Calculated properties

GGA-PBE gives ordered Hg0.5Zn0.5Se0.375S0.125Te0.5 in Pm, #6 a mixing enthalpy with respect to R3m HgZnSTe and R3m HgZnSeTe of -1.431 meV/atom.